crystal & system & functional & remark & κ_lat at 300 K with the defect modeled as a pure force-constant perturbation [W/m-K] \\
\hline
zinc blende SiC & Rh_Si, defect charge +1, concentration 1e20 cm⁻³, carrier-phonon scattering not included & PBEsol (partly with r2SCAN force constants) + T-matrix and Boltzmann transport & the same calculation in r2SCAN missed its lab check on dopants that give free carriers; the defect's scattering is probably a little low; may not be converged in the phonon mesh; from a small supercell, whose images affect the defect strongly & 331 \\